DFT results

ErNiB4 in I4/mmm
functional: DFT (r2SCAN)
elastic constant (C11): 411 GPa
elastic constant (C12): 114 GPa
elastic constant (C13): 63.7 GPa
elastic constant (C33): 505 GPa
elastic constant (C44): 122 GPa
elastic constant (C66): 142 GPa

LaFeNiAs2 in I-4m2
functional: DFT (r2SCAN)
theoretical band gap: 0.00 eV

C20H17N3 in P21
functional: r²SCAN + spin-orbit coupling
valence spin splitting: 0.00 meV
conduction spin splitting: 0.00 meV

CoPd5 in P-62m
functional: DFT (r2SCAN)
log moment slope with log volume: 0.00
hydrostatic bulk modulus: 182 GPa